With r²SCAN, we obtain for tetragonal Ce3Nd2O9 (I-4m2) a B0 of 148 GPa. Calculations on Na2CdSn (P63/mmc) with r²SCAN yield a B0 of 27 GPa.